r²SCAN+rVV10 gives LiCuSn2Cl6 [R3] an E(VB) − E(VB−1) of 0.00 eV.

r²SCAN+rVV10 gives Ba2Cu2Se2S [C2/m] an E(VB) − E(VB−1) of 0.01 eV.